DFT results

r2SCAN meta-GGA run on Tl3V2CrO6 in C2/m, no. 12 finished: largest spin moment on one atom = 2.920 μB
DFT (PBEsol) run on Fe7Si in I4/mmm, no. 139 finished: lowest optical phonon at the zone centre (negative if imaginary) = 184.3 cm⁻¹